First-principles data

C<sub>4</sub>TiV<sub>3</sub> [I4/mmm] by r2SCAN → magnetic moment 0.00 Bohr magnetons per atom
As<sub>2</sub>N<sub>3</sub>U<sub>3</sub> [P3m1] by r2SCAN (remark: the magnetic order is undecided) → magnetic moment 0.00 Bohr magnetons per atom